{"compound": "Te₃Se", "space_group": "C2, #5", "method": "r²SCAN+rVV10", "net moment [μB per atom]": 0.00}
{"compound": "MgAuGa", "space_group": "Pnma", "system": "(112) surface", "method": "r2SCAN meta-GGA", "work function [eV]": 4.13}
{"compound": "TiNb2", "space_group": "P-3m1", "method": "r²SCAN with the coupling to phonons", "Sommerfeld coefficient γ in r2SCAN, with any correction for spin-orbit coupling [mJ/(mol K²)]": 17.32}
{"compound": "strontium lanthanum bismuth oxide (SrLa₂Bi₂O₂)", "space_group": "I4/mmm, #139", "method": "r2SCAN meta-GGA", "contrast of the reflectance between polarisations at 633 nm [points]": 44, "redness a* less yellowness b*": 22}